Computed values

- the reactant complex of the gas-phase ligand exchange Co(tmeda)Cl2 + AlH(CH3)2 → CoH(tmeda)Cl + Al(CH3)2Cl, quartet; tmeda: tetramethylethylenediamine: PBE0-D3(BJ)//ωB97X-D3(BJ) (remark: not checked against measurements) ΔH(298 K) relative to separated reactants -95.0 kJ/mol
- entrance-channel complex of the gas-phase RuF₅ + GeH₃ → RuF₄ + GeH₃F abstraction, quintet: PBE0-D3(BJ)//ωB97X-D3(BJ) (remark: not checked against measurements) ΔH(298 K) relative to separated reactants -73.8 kJ/mol